First-principles data

clean NiSi(010) surface (indexed in Pnma with b as the shortest axis), surface Ni atom (bonded to 5 Si, and to Cl of the adsorbate; level with the adsorbate-free surface's top heavy atom) beside reacted SnCl4 (split into Cl2Sn (on Ni and Si) and 2 × Cl (on Si)), surface coverage 0.89 nm⁻²; r²SCAN ΔSCF on r²SCAN+rVV10 geometries (remark: its lab check passed, but had no case like this; the thin slab distorts; the surface is metastable, as it has a lower form; other products may be lower); Ni 2p3/2 relative binding energy (substrate line set to zero): -1.21 eV; initial-state Ni 2p3/2 chemical shift referenced to the substrate signal: -0.94 eV; Ni 2p3/2 final-state shift vs. the substrate line: -0.27 eV